Simulation summary

the 3C polytype of SiC (F-43m) with tin substituting for 6.25% of the carbon at a dopant density of 3.0×10²¹ cm⁻³ (periodic array of neutral dopants, at the undoped r2SCAN lattice, no spin-orbit coupling) was studied in TASK on r2SCAN geometries (remark: not checked against measurements; the doped cell is a semimetal; the valence band edge is ill-defined), where its computed mean energy of the second-lowest impurity band in the gap (above the valence band edge) equals 0.89 eV, its computed bottom of the second-lowest impurity band in the gap (above the valence band edge) equals 0.53 eV, its computed top of the second-lowest impurity band in the gap (above the valence band edge) equals 1.31 eV, its filling of the second-lowest impurity band in the gap equals 100 %, its share on Sn of the second-lowest impurity band in the gap equals 33 % and its share on Sn's neighbors of the second-lowest impurity band in the gap equals 19 %.
Within LAK on r2SCAN geometries, an In atom (neighbours O at 2.11, 2.13, 2.13 and 2.19 Å; nearest metal In at 3.25 Å; 2.06 Å from the defect) with the most spin in its sphere at an O vacancy (charge +1; the missing O was bonded to 4 In; nearest metals In at 2.1 Å, In at 2.1 Å, In at 2.4 Å, In at 2.4 Å and Ga at 3.8 Å) in a-InGaO (In:Ga = 2:1) (remark: a learned potential made the glass; it may ionize in a larger cell) is found to have a s-channel spin population in the atom's projector augmented-wave sphere of 0.061 electrons, a p spin population ρp inside the atom's PAW sphere of 0.047 electrons and an atomic d spin population ρd within the PAW radius of 0.009 electrons.
tetragonal (P42/nmc) ZrO2 with Sc on 6.25% of the cation sites and compensating vacancies on 1.56% of the O sites (clamped to the polar phase's (001) plane at -3% biaxial strain, in its own lowest orientation, one quasi-random Zr30Sc2O63 cell) was studied in DFT-LDA (remark: not checked against measurements), where its mean optical dielectric constant equals 5.55.
Within LAK on r2SCAN geometries, an H atom (no metal; nearest O at 2.75 and 2.83 Å; H at 0.746 Å) at an O vacancy holding two H (charge +1; as H2; the missing O was bonded to 3 Ga; nearest metals Ga at 1.7 Å, Ga at 2.6 Å, Ga at 2.8 Å, Ga at 2.9 Å and Ga at 3.4 Å) in a-GaZnO (Ga:Zn = 5:1) (remark: a learned potential made the glass; this form is never the stable one in HSE06) is found to have a s-channel spin population in the atom's projector augmented-wave sphere of 0.001 electrons.
Within ωB97M-V/SMD//B3LYP-D4, zinc–oxygen bond breaking in Zn(OH)(H2O)2–OIn(OH)2(H2O) on reaction with HF in water (cluster model of an oxide of indium, gallium, zinc or tin, for example IGZO or ITO) (3 further explicit waters, etchant at 1 mol/L, a path on which the metal first binds the new group) (remark: this method missed its lab check; the metal has fewer neighbors than in many solids, so may react far more easily than its film; the metal may hold too few waters; ωB97M-V's barriers on metals are below measured ones; forms with a further bridge, which can be much lower, were left out) is found to have a Gibbs free energy barrier at 25 °C (largest rise from the reactants or any preceding minimum) of 35.6 kJ mol⁻¹ and a per-bond log10 TST rate (rate in s⁻¹) for 1 M etchant at T = 25 °C of 6.6.
a free-standing SnO2(100) thin film (rutile, P42/mnm, 10 cation layers) (bare) was studied in r2SCAN+rVV10 (remark: not checked against measurements; the k-mesh can miss a band edge), where its E_vac − E_VBM averaged over both surfaces equals 8.39 eV, its electron affinity averaged over both surfaces equals 6.46 eV and its computed band gap (counting any surface states) equals 1.93 eV.
crystalline InGaZnO4 (R3m) at a substitutional Nb doping level of 3.1×10²¹/cm³ (Zn-site fraction 25%) (crystal with Ga and Zn in separate layers, periodic array of neutral dopants, at the undoped r2SCAN lattice, no spin-orbit coupling) was studied in TASK on r2SCAN geometries (remark: not checked against measurements), where its Fermi level position above the CBM equals 1.875 eV.
A N dopant on an O site (N_O) in monoclinic hafnium dioxide (on the O site with 3 Hf neighbours at a mean 2.08 Å, net spin 0 μB at charge +3 and 1 μB at charge +2, in a metastable form at charge +3) was studied in HSE06 hybrid DFT (remark: one charge is never the lowest (negative U); a lower electronic state was found; such values missed their lab check), where its emission linewidth at 0 K for electron capture by the +3 charge state equals 0.60 eV.
An O vacancy holding one H (charge 0; as H on metal; the missing O was bonded to 2 Ga and 1 Zn; nearest metals Zn at 1.9 Å, Ga at 2.0 Å, Ga at 2.0 Å, Zn at 2.5 Å and Ga at 3.3 Å) in a-GaZnO (Ga:Zn = 1:2) was studied in r2SCAN meta-GGA (remark: not checked against measurements; a learned potential made the glass; it may ionize in a larger cell; this form is never the stable one in HSE06), where its second-moment width √M2 of the full In, Ga and H ESR hyperfine envelope equals 95.2 mT, its rms EPR linewidth ΔB_rms (whole pattern, In, Ga and H hyperfine structure, top-contributing nucleus left out) equals 16.9 mT and its spin delocalization (participation ratio, fraction of the ~160-atom cell) equals 0.041.
an O vacancy in a stack of orthorhombic Hf0.5Zr0.5O2 between W(001) electrodes with 6.0 more O per nm² (1.4 Å from the electrode's outer plane at interface 2, at a site bonded to 1 Hf + 2 W, 7.5×10¹³ per cm²) was studied in LAK (remark: one site in one model; the defect moves or rebonds away from this site; includes another atom's leaving its site; not checked against measurements), where its formation energy with the electron reservoir at the electrode Fermi level and O2 molecules as the atomic reservoir equals 3.95 eV, its ΔE(O at this site → O interstitial inside the metal electrode), negative if downhill equals 4.25 eV and its ΔE for O transfer from this site to the nearest interface (negative = exothermic) equals 1.05 eV.
Within r2SCAN meta-GGA, a Ga atom (bonded to 4 O; 2.68 Å from the defect) at an O vacancy (charge 0; the missing O was bonded to 1 In and 2 Ga; nearest metals Ga at 1.5 Å, In at 1.9 Å, Ga at 2.7 Å, Zn at 3.2 Å and Zn at 3.3 Å) in a-InGaZnO4 at a low density of 4.75 g/cm³ (remark: such values missed their lab check; a learned potential made the glass) is found to have a C_Q(⁷¹Ga) of 28.6 MHz and a quadrupolar asymmetry parameter ηQ of 0.34.
atomic Si adsorbed on Ru/Si-terminated CsCl-type RuSi(110) was studied in rev-vdW-DF2 (remark: this method missed its lab check), where its reaction energy of formation from gaseous SiH4 and gaseous H2 equals -0.08 eV.
Within ωB97M-V//PBE0-D3(BJ), gaseous Mn(acac)2 (acac: acetylacetonato) is found to have a ground-state multiplicity of 6.
a parallel-plate capacitor of wurtzite-type Al0.67Sc0.33N(0001) with both Pt(111) plates grounded (8 cation planes thick, ordered alloy with zigzag chains of the rarer cation, fcc Pt strained to fit the film, abrupt single-domain model, with 1/3 N added for each outermost cation at its top interface, polarized toward the top interface, at the interface that the polarization points toward) was studied in r2SCAN+rVV10 (remark: not checked against measurements), where its number of contacts per unit area between film Sc and electrode Pt atoms equals 10.9 per nm², its closest Sc(film)···Pt(electrode) contact equals 2.99 Å and its average contact length d_avg from scandium in the film to platinum in the electrode equals 3.02 Å.
Mo(NMe2)4 adsorbed on Si(100)-(2×1), with one OH and one H on each dimer, and every OH on the same side of the row (coverage 0.85 per nm², intact) was studied in r2SCAN+rVV10 (remark: the gap nearly closes, so it's sensitive to the cell and method), where its shortest donor-H-to-acceptor distance in O-H···N hydrogen bonds from the surface equals 1.63 Å, its maximum change in Mo–N bond length upon adsorption equals 0.054 Å and its maximum change in C–N bond length upon adsorption equals 0.013 Å.
Within DFT (PBEsol), the Ga-vacancy pair (Ga_Mg–V_Mg) in rock-salt magnesium monoxide (in the lowest form on its migration path) (remark: a rival form or path lies close; not checked against measurements) is found to have a lowest eigenvalue of the elastic dipole tensor in charge state -1, with the Fermi level at the VBM (positive for lattice expansion) of 1.1 eV, a median eigenvalue of Pij for q = -1 and EF = Ev (positive = lattice expansion) of 1.1 eV and a P_max(q = -1, EF = E_VBM), largest eigenvalue of the elastic dipole tensor (positive = expansion) of 1.6 eV.
Within DD-PBE0, H interstitial in 2:1:2 (In:Ga:Zn) amorphous In-Ga-Zn oxide (161-atom sample no. 4) (remark: a learned potential made the glass; the activation energy is too high, to judge by measurements; corrected for the glass's own relaxation) is found to have a long-range migration enthalpy Em from the ground-state site, q = +1 of 1.31 eV.
Ca4Rh3H12 (space group Im-3m) (r2SCAN structure) was studied in HSE06 + Boltzmann transport with a constant relaxation time (remark: the same calculation in r2SCAN missed its lab check on Hall coefficients for a constant mean free path; the mean Hall coefficient's sign depends on the scattering that is assumed), where its ordinary RH (295 K, B → 0) equals -0.403 ×10⁻¹⁰ m³/C.
the second transition state in the aqueous cleavage of the Si-C bond of SiF3-CH3 (a cluster model of a low-k organosilicate) by OH⁻ (2 further explicit waters, etchant at 1 mol/L, associative path; at this point: Si-O forms, Si-C breaks and H transfer) was studied in ωB97M-V/SMD//B3LYP-D4, where its bond order (Wiberg) of the Si–C linkage to the departing fragment equals 0.36, its IAO-derived charge of the silicon center equals 1.94 e, its IAO charge on the leaving C equals -0.92 e and its Wiberg index for the partially formed Si-O bond equals 0.40.
the aqueous species Bi(CH3N5)(OH)(H2O)5²⁺ (distorted pentagonal bipyramidal, singlet, ligand bound by 1 ring N, protonated at ring N; ligand, in any protonation state: 5-aminotetrazolate) was studied in ωB97M-V/SMD//B3LYP-D4 with no outer waters, where its Bi-N(ring) bond order (Wiberg) equals 0.34, its Bi–OH Wiberg bond index equals 0.66, its WBI_min(Bi–OH2) equals 0.11 and its highest WBI among the Bi–H2O bonds equals 0.24.
Within PBEsol ΔSCF on r2SCAN geometries, the mean line of the regular N atoms inside the electrode in a stack of amorphous SiO2 layer between (001)-oriented TaN electrodes with an additional 4.0 oxygen atoms per square nanometre (remark: one small model of the interface) is found to have a N 1s XPS peak position in binding energy (EF = 0, calibrated to one measured peak) of 398.32 eV.
a rutile cell of 8 TiO2 formula units with 2 Ti replaced with Al and 1 O atom removed (lowest arrangement found, (110) film clamped to the lattice of IrO2, space group Cm) was studied in r2SCAN+rVV10 (remark: not checked against measurements), where its mean bond distance around Al equals 1.893 Å, its shortest Al bond length equals 1.814 Å, its effective number of neighbours coordinating aluminum equals 5.4, its max. Al displacement from ideal site equals 0.34 Å, its mean bond distance around Ti equals 1.922 Å and its shortest Ti bond length equals 1.785 Å.
gaseous CoH(CO) (name: carbonylhydridocobalt) was studied in r2SCAN-D4//ωB97X-D3(BJ) (remark: not checked against measurements; a ground state's spin is unsure), where its adiabatic ionization energy equals 8.70 eV.
Within DFT (PBEsol), wurtzite-structure AlN containing 16.7 at.% calcium and 16.7 at.% silicon relative to total cations ((0001) film at +3% biaxial strain, one quasi-random Al32Ca8Si8N48 cell, single domain) (remark: not checked against measurements) is found to have an elastic stiffness coefficient c11 (Voigt notation) of 250 GPa, an elastic stiffness coefficient c12 (Voigt notation) of 92 GPa, an elastic stiffness coefficient c13 (Voigt notation) of 97 GPa, an elastic stiffness coefficient c33 (Voigt notation) of 225 GPa and an elastic stiffness coefficient c44 (Voigt notation) of 96 GPa.
tetragonal (P42/nmc) HfO2 with Ta on 6.25% of the cation sites and N on 3.12% of the anion sites (stress-free, one quasi-random Hf30Ta2O62N2 cell) was studied in HSE06 on r2SCAN+rVV10 geometries (remark: not checked against measurements; the tetragonal cell is distorted, and is tetragonal only on average), where its highest occupied energy level vs. that of the polar Pca2_1 polymorph, aligned on the anions equals -0.17 eV and its CBM relative to the polar Pca21 phase's CBM, anion-aligned equals 0.17 eV.
The reaction H* + H* → H2(g) (recombinative desorption) at two neighbouring top atoms (Ga-H and Ga-H) on H-covered GaN(0001), with one Si atom in the nearest like top site that isn't bonded to the site (H on three top atoms in four, 1.05 nm² cell) was studied in rev-vdW-DF2//r2SCAN+rVV10 (remark: r2SCAN+rVV10 missed its lab check on barriers; its electronic state is in doubt), where its overall reaction barrier, maximum energy rise from any state to a subsequent state, including product desorption equals 2.03 eV.
Within r2SCAN + transition-state theory with a kT/h prefactor, near-interface oxygen vacancy in a-HfO2/a-In3GaZn2O8 (0.0 Å into the amorphous HfO2 from interface 2, total charge +1, reaction: H in the O vacancy → the vacancy + H on a nearby anion) (remark: one path at one site in one model; the reactants have a lower arrangement; not checked against measurements) is found to have a decadic logarithm of the forward rate constant in 1/s, corrected for zero-point energy, at 125 °C of -3.1 and a decadic logarithm of the forward rate constant in 1/s, corrected for zero-point energy, at 400 °C of 3.7.
A S dopant on a C site (S_C) in 3C-carborundum (space group F-43m) (charge +2, no free-carrier scattering) was studied in HSE06 (partly with r2SCAN force constants) + T-matrix and Boltzmann transport (remark: the same calculation in r2SCAN missed its lab check on dopants that give free carriers; the defect's scattering is probably a little low; may not be converged in the phonon mesh), where its lattice contribution to the thermal conductivity at 300 K with 1 × 10¹⁷ defects per cm³ equals 540 W/m-K, its κ_lat(300 K) at a defect concentration of 1×10¹⁸ cm⁻³ equals 533 W/m-K, its lattice thermal conductivity (LTC) with 1 × 10^19 defects/cm^3 at T = 300 K equals 482 W/m-K, its κph (T = 300 K, N_def = 1 × 10²⁰ cm⁻³) equals 330 W/m-K and its 300 K lattice thermal conductivity at a defect density of 1E21 cm-3 equals 171 W/m-K.
Within transition-state theory with Eckart tunneling on r2SCAN-D4//ωB97X-D3(BJ), the ligand redistribution NbF5(g) + SiH2I2(g) → NbF4I(g) + SiH2FI(g) (remark: not checked against measurements) is found to have a common logarithm of the high-pressure limiting rate coefficient in cm³ molecule⁻¹ s⁻¹ at 100 °C of -21.9, a common logarithm of the high-pressure limiting rate coefficient in cm³ molecule⁻¹ s⁻¹ at 200 °C of -20.4, a common logarithm of the high-pressure limiting rate coefficient in cm³ molecule⁻¹ s⁻¹ at 300 °C of -19.4 and a common logarithm of the high-pressure limiting rate coefficient in cm³ molecule⁻¹ s⁻¹ at 400 °C of -18.7.
Within r2SCAN+rVV10, Pca2₁ HfO2 with an uncompensated oxygen-vacancy concentration of 3.12% of the O sublattice ((111) film at -2% biaxial strain, Hf32O62 cell, uniform polarization reversal with the polar and spacer layers swapping roles) is found to have a V‡ per cation site of 32.77 Å^3 and a computed band gap (at the transition state) of 1.74 eV.
Within r2SCAN-D4//ωB97X-D3(BJ), the gas-phase dissociative ionization e⁻ + ZnH(NMe2) → ZnH⁺ + NMe2 + 2 e⁻ (remark: not checked against measurements) is found to have a thermodynamic threshold energy at 0 K of 10.85 eV.
Within PBE0-D3(BJ)//ωB97X-D3(BJ), the gas-phase dissociative ionization e⁻ + Mn(OH)(CO)3 → Mn(OH)(CO)2 + CO⁺ + 2 e⁻ (remark: not checked against measurements; a ground state's spin is unsure) is found to have a thermodynamic threshold energy at 0 K of 15.11 eV.